| Formula | Symmetry | Case | Theory | Remark | Result |
|---|---|---|---|---|---|
| Al2 As2 Ga1 P1 | P3m1, trigonal | +1% (0001) biaxial strain | DFT (PBEsol) | - | lowest optical phonon frequency at Γ (imaginary shown as negative) 62.19 1/cm |
| ordered InTe0.25S0.75 | - | two-dimensional (2D) nanosheet, in-plane strain: +1%, biaxial | DFT (PBE) | doubtful | IP 5.60 eV |
| ordered MgGe0.5Si0.5N2 | Pc, monoclinic | +2.25% [100] uniaxial strain | PET-OMat-S (machine-learned potential) | - | energy relative to the unstrained structure 4.694 meV/atom; σ (uniaxial, tension positive) 5.920 GPa |
| Ba1 K2 S2 | P-3m1, trigonal | - | B3PW91 | - | calculated direct band gap 4.354 eV |